Calculated properties

According to r²SCAN, LiCs<sub>2</sub>GeCl<sub>5</sub> in Cmc2<sub>1</sub> has a r2SCAN gap without the coupling of 3.16 eV.
According to r²SCAN, C<sub>32</sub>H<sub>24</sub>N<sub>2</sub>O<sub>2</sub> in P-1 has a r2SCAN gap without the coupling of 2.57 eV.
At the r²SCAN level, Zr<sub>6</sub>MnCsI<sub>14</sub> in Cmce shows a r2SCAN gap without the coupling of 1.12 eV.
According to r²SCAN, bismuth octaborate (Bi<sub>2</sub>B<sub>8</sub>O<sub>15</sub>) in P2<sub>1</sub> has a r2SCAN gap without the coupling of 5.06 eV.
According to r²SCAN, PtRb<sub>2</sub>Te<sub>2</sub> in Immm has a r2SCAN gap without the coupling of 1.18 eV.
At the r²SCAN level, RhCdRbF<sub>6</sub> in Imma shows a r2SCAN gap without the coupling of 1.58 eV.
According to r²SCAN, Bi<sub>2</sub>SrSe<sub>4</sub> in R-3m has a r2SCAN gap without the coupling of 0.98 eV.
According to r²SCAN, Cs2Li2HfTe4 in C222 has a r2SCAN gap without the coupling of 2.16 eV.
At the r²SCAN level, LaGe<sub>3</sub>N<sub>5</sub> in P2<sub>1</sub>2<sub>1</sub>2<sub>1</sub> shows a r2SCAN gap without the coupling of 3.10 eV.
According to r²SCAN, Bi<sub>2</sub>MgCaSr in Cmc2<sub>1</sub> has a r2SCAN gap without the coupling of 0.54 eV.
At the r²SCAN level, ordered HfI<sub>1.5</sub>Br<sub>1.5</sub> in P-62m shows a r2SCAN gap without the coupling of 0.18 eV.
According to r²SCAN, K<sub>2</sub>NaO<sub>3</sub>N in I4cm has a r2SCAN gap without the coupling of 0.73 eV.
According to r²SCAN, Tl<sub>2</sub>RbF<sub>3</sub> in Pmc2<sub>1</sub> has a r2SCAN gap without the coupling of 2.75 eV.
At the r²SCAN level, Cd<sub>3</sub>Tl<sub>2</sub>Cl<sub>8</sub> in C2/m shows a r2SCAN gap without the coupling of 3.98 eV.
According to r²SCAN, ZrCaCl<sub>6</sub> in P-31c has a r2SCAN gap without the coupling of 3.96 eV.
According to r²SCAN, cerium tetrabromide (CeBr<sub>4</sub>) in P2/c has a r2SCAN gap without the coupling of 1.20 eV.
At the r²SCAN level, ZrLiKCl<sub>6</sub> in P-31c shows a r2SCAN gap without the coupling of 4.24 eV.
At the r²SCAN level, Na2NbSe3 in P-1 shows a r2SCAN gap without the coupling of 0.64 eV.
At the r²SCAN level, LaBi2O4Br in P4/mmm shows a r2SCAN gap without the coupling of 1.61 eV.
According to r²SCAN, SrF2 in Pnma has a r2SCAN gap without the coupling of 8.15 eV.
According to r²SCAN, sodium disilicate (Na<sub>2</sub>Si<sub>2</sub>O<sub>5</sub>) in Pna2<sub>1</sub> has a r2SCAN gap without the coupling of 5.27 eV.
According to r²SCAN, phosphorus trioxide (P<sub>2</sub>O<sub>3</sub>) in P2<sub>1</sub>/c has a r2SCAN gap without the coupling of 3.84 eV.
According to r²SCAN, RbKSiSe3 in C2/m has a r2SCAN gap without the coupling of 2.29 eV.
According to r²SCAN, LiAgPa2S6 in R3 has a r2SCAN gap without the coupling of 1.35 eV.